{"compound": "Na₂HfI₆", "space_group": "R3̄", "method": "PET-OMat-S+D3(BJ) (machine-learned potential)", "shear modulus (VRH average) [GPa]": 7.29, "Hill-averaged Young's modulus [GPa]": 18.33, "elastic constant C11 [GPa]": 25.65, "elastic constant C12 [GPa]": 9.24, "elastic constant C13 [GPa]": 6.26, "elastic constant C33 [GPa]": 19.72}
{"compound": "Co₄Ni₂Al₉", "space_group": "R3", "method": "PET-OMat-S (machine-learned potential)", "shear modulus (VRH average) [GPa]": 76.18, "Hill-averaged Young's modulus [GPa]": 192.2, "largest normal-mode wavenumber at the simulation cell's Brillouin-zone center [cm⁻¹]": 393.1, "ΔE_mix vs. P3̄m1 Co₂Al₃ and P3̄m1 Ni₂Al₃ [meV atom⁻¹]": -3.864, "isotropic Poisson ratio (VRH)": 0.262, "longitudinal wave speed c_L in a polycrystal [km s⁻¹]": 7.002}
{"compound": "Mg₃LaY₂Zn₆In₃", "space_group": "C2", "method": "MACE-MPA-0 (machine-learned potential)", "shear modulus (VRH average) [GPa]": 31.75, "Hill-averaged Young's modulus [GPa]": 81.39, "largest normal-mode wavenumber at the simulation cell's Brillouin-zone center [cm⁻¹]": 259.2, "ΔE_mix vs. F222 MgLaZn₂In and F222 MgYZn₂In [meV atom⁻¹]": 1.391, "isotropic Poisson ratio (VRH)": 0.282, "longitudinal wave speed c_L in a polycrystal [km s⁻¹]": 4.280}
{"compound": "Fe4Co3PtNi2", "space_group": "Amm2", "method": "MACE-MPA-0 (machine-learned potential)", "shear modulus (VRH average) [GPa]": 74.27, "Hill-averaged Young's modulus [GPa]": 195.5, "isotropic Poisson ratio (VRH)": 0.316, "longitudinal wave speed c_L in a polycrystal [km s⁻¹]": 5.276, "v_t (polycrystal) [km s⁻¹]": 2.736, "θ_D^el [K]": 399.1}
{"compound": "Mo2W2Pd7Pt", "space_group": "Pmm2", "method": "PET-OMat-S (machine-learned potential)", "shear modulus (VRH average) [GPa]": 94.84, "Hill-averaged Young's modulus [GPa]": 248.5, "largest normal-mode wavenumber at the simulation cell's Brillouin-zone center [cm⁻¹]": 211.9, "ΔE_mix vs. Pmmn MoWPt₄ and Pmmn MoWPd₄ [meV atom⁻¹]": -6.288, "isotropic Poisson ratio (VRH)": 0.310, "longitudinal wave speed c_L in a polycrystal [km s⁻¹]": 5.019}
{"compound": "Nb₂Mo₂AlC₃", "space_group": "P6₃/mmc", "method": "SevenNet-l3i5 (machine-learned potential)", "shear modulus (VRH average) [GPa]": 93.34, "Hill-averaged Young's modulus [GPa]": 241.5, "elastic constant C11 [GPa]": 323.7, "elastic constant C12 [GPa]": 123.8, "elastic constant C13 [GPa]": 154.1, "elastic constant C33 [GPa]": 248.9}
{"compound": "Rb₂NiSb₂", "space_group": "Cmcm", "method": "GGA-PBEsol", "shear modulus (VRH average) [GPa]": 9.63, "Hill-averaged Young's modulus [GPa]": 24.53, "isotropic Poisson ratio (VRH)": 0.274, "longitudinal wave speed c_L in a polycrystal [km s⁻¹]": 2.545, "v_t (polycrystal) [km s⁻¹]": 1.420, "θ_D^el [K]": 146.9}
{"compound": "Ru₄Ir₄Ni", "space_group": "I4/mmm", "method": "SevenNet-l3i5 (machine-learned potential)", "shear modulus (VRH average) [GPa]": 104.8, "Hill-averaged Young's modulus [GPa]": 282.7, "elastic constant C11 [GPa]": 493.5, "elastic constant C12 [GPa]": 197.5, "elastic constant C13 [GPa]": 265.9, "elastic constant C33 [GPa]": 371.7}
{"compound": "La₃Cu₄AlIn₃", "space_group": "R3m", "method": "PET-OMat-S (machine-learned potential)", "shear modulus (VRH average) [GPa]": 21.78, "Hill-averaged Young's modulus [GPa]": 58.98, "largest normal-mode wavenumber at the simulation cell's Brillouin-zone center [cm⁻¹]": 326.7, "ΔE_mix vs. I4̄3m La₃Cu₄Al₄ and I4̄3m La₃Cu₄In₄ [meV atom⁻¹]": 2.887, "isotropic Poisson ratio (VRH)": 0.354, "longitudinal wave speed c_L in a polycrystal [km s⁻¹]": 3.731}
{"compound": "ScRhCuSi₂", "space_group": "I4̄m2", "method": "PET-OMAD-S (machine-learned potential)", "shear modulus (VRH average) [GPa]": 51.09, "Hill-averaged Young's modulus [GPa]": 137.1, "elastic constant C11 [GPa]": 173.4, "elastic constant C12 [GPa]": 109.6, "elastic constant C13 [GPa]": 130.7, "elastic constant C33 [GPa]": 250.3}
{"compound": "Y₄Au₄SiGe₃", "space_group": "Cm", "method": "PET-OMAD-S (machine-learned potential)", "shear modulus (VRH average) [GPa]": 47.91, "Hill-averaged Young's modulus [GPa]": 123.8, "largest normal-mode wavenumber at the simulation cell's Brillouin-zone center [cm⁻¹]": 311.7, "ΔE_mix vs. P63mc YAuSi and P63mc YAuGe [meV atom⁻¹]": 1.391, "isotropic Poisson ratio (VRH)": 0.292, "longitudinal wave speed c_L in a polycrystal [km s⁻¹]": 4.133}
{"compound": "ZrMn6AlIn5", "space_group": "P-6m2", "method": "PET-OMat-S (machine-learned potential)", "shear modulus (VRH average) [GPa]": 40.69, "Hill-averaged Young's modulus [GPa]": 102.2, "elastic constant C11 [GPa]": 132.9, "elastic constant C12 [GPa]": 54.86, "elastic constant C13 [GPa]": 20.07, "elastic constant C33 [GPa]": 172.9}
{"compound": "W6Co3NiAl6", "space_group": "P-6", "method": "SevenNet-0 (machine-learned potential)", "shear modulus (VRH average) [GPa]": 24.89, "Hill-averaged Young's modulus [GPa]": 71.45, "largest normal-mode wavenumber at the simulation cell's Brillouin-zone center [cm⁻¹]": 349.3, "ΔE_mix vs. P6̄2m W₃Co₂Al₃ and P6̄2m W₃Ni₂Al₃ [meV atom⁻¹]": 2.155, "isotropic Poisson ratio (VRH)": 0.435}
{"compound": "MgCdHg₃O₅", "space_group": "Cm", "method": "MACE-MPA-0 (machine-learned potential)", "shear modulus (VRH average) [GPa]": 23.61, "Hill-averaged Young's modulus [GPa]": 65.64, "largest normal-mode wavenumber at the simulation cell's Brillouin-zone center [cm⁻¹]": 395.6, "isotropic Poisson ratio (VRH)": 0.390, "longitudinal wave speed c_L in a polycrystal [km s⁻¹]": 3.679, "v_t (polycrystal) [km s⁻¹]": 1.563}
{"compound": "Ba₃ScAlO₆", "space_group": "Cmcm", "method": "SevenNet-0 (machine-learned potential)", "shear modulus (VRH average) [GPa]": 43.88, "Hill-averaged Young's modulus [GPa]": 114.0, "largest normal-mode wavenumber at the simulation cell's Brillouin-zone center [cm⁻¹]": 626.6, "ΔE_mix vs. I4/mmm Ba₃Al₂O₆ and I4/mmm Ba₃Sc₂O₆ [meV atom⁻¹]": -15.87, "isotropic Poisson ratio (VRH)": 0.299, "longitudinal wave speed c_L in a polycrystal [km s⁻¹]": 5.312}
{"compound": "Cd2SnPbPAs3", "space_group": "P1", "method": "GGA-PBEsol", "shear modulus (VRH average) [GPa]": 22.63, "Hill-averaged Young's modulus [GPa]": 59.52, "largest normal-mode wavenumber at the simulation cell's Brillouin-zone center [cm⁻¹]": 305.5, "ΔE_mix vs. C2 Cd₂Sn₂PAs₃ and C2 Cd₂Pb₂PAs₃ [meV atom⁻¹]": 0.147, "isotropic Poisson ratio (VRH)": 0.315, "longitudinal wave speed c_L in a polycrystal [km s⁻¹]": 3.745}
{"compound": "AuAg₄", "space_group": "R3̄m", "method": "EAM (force field)", "shear modulus (VRH average) [GPa]": 31.48, "Hill-averaged Young's modulus [GPa]": 86.20, "elastic constant C11 [GPa]": 168.2, "elastic constant C12 [GPa]": 91.27, "elastic constant C13 [GPa]": 75.54, "elastic constant C33 [GPa]": 167.8}
{"compound": "Ni₅Si", "space_group": "P6̄2m", "method": "SevenNet-0 (machine-learned potential)", "shear modulus (VRH average) [GPa]": 45.72, "Hill-averaged Young's modulus [GPa]": 127.2, "elastic constant C11 [GPa]": 256.1, "elastic constant C12 [GPa]": 176.7, "elastic constant C13 [GPa]": 146.1, "elastic constant C33 [GPa]": 297.1}
{"compound": "CaZnSiGeN4", "space_group": "I-4", "method": "GGA-PBEsol", "shear modulus (VRH average) [GPa]": 62.45, "Hill-averaged Young's modulus [GPa]": 164.8, "elastic constant C11 [GPa]": 274.4, "elastic constant C12 [GPa]": 99.27, "elastic constant C13 [GPa]": 138.0, "elastic constant C33 [GPa]": 144.8}
{"compound": "Sc₄CuAuAg₆", "space_group": "I4mm", "method": "SevenNet-0 (machine-learned potential)", "shear modulus (VRH average) [GPa]": 24.25, "Hill-averaged Young's modulus [GPa]": 66.71, "largest normal-mode wavenumber at the simulation cell's Brillouin-zone center [cm⁻¹]": 224.2, "ΔE_mix vs. P4mm Sc₂AuAg₃ and P4mm Sc₂CuAg₃ [meV atom⁻¹]": 2.823, "isotropic Poisson ratio (VRH)": 0.375, "longitudinal wave speed c_L in a polycrystal [km s⁻¹]": 3.878}
{"compound": "Zr2TaSi2", "space_group": "P4/mbm", "method": "HSE06", "shear modulus (VRH average) [GPa]": 121.8, "Hill-averaged Young's modulus [GPa]": 295.2, "elastic constant C11 [GPa]": 352.9, "elastic constant C12 [GPa]": 84.00, "elastic constant C13 [GPa]": 105.8, "elastic constant C33 [GPa]": 251.0}
{"compound": "PdPt₃Te₃Se₅", "space_group": "R3", "method": "MACE-MPA-0 (machine-learned potential)", "shear modulus (VRH average) [GPa]": 28.10, "Hill-averaged Young's modulus [GPa]": 75.40, "largest normal-mode wavenumber at the simulation cell's Brillouin-zone center [cm⁻¹]": 167.1, "ΔE_mix vs. R3̄ PdPt₃Se₈ and R3̄ PdPt₃Te₈ [meV atom⁻¹]": -8.759, "isotropic Poisson ratio (VRH)": 0.342, "longitudinal wave speed c_L in a polycrystal [km s⁻¹]": 3.540}
{"compound": "Y6Ru8BiSb", "space_group": "P2/m", "method": "PET-OMat-S (machine-learned potential)", "shear modulus (VRH average) [GPa]": 54.92, "Hill-averaged Young's modulus [GPa]": 143.6, "largest normal-mode wavenumber at the simulation cell's Brillouin-zone center [cm⁻¹]": 221.5, "ΔE_mix vs. R3̄m Y₃Ru₄Sb and R3̄m Y₃Ru₄Bi [meV atom⁻¹]": 0.042, "isotropic Poisson ratio (VRH)": 0.307, "longitudinal wave speed c_L in a polycrystal [km s⁻¹]": 4.650}
{"compound": "BeHg3Te4", "space_group": "Amm2", "method": "GGA-PBEsol", "shear modulus (VRH average) [GPa]": 16.32, "Hill-averaged Young's modulus [GPa]": 43.60, "isotropic Poisson ratio (VRH)": 0.336, "longitudinal wave speed c_L in a polycrystal [km s⁻¹]": 2.977, "v_t (polycrystal) [km s⁻¹]": 1.479, "θ_D^el [K]": 157.0}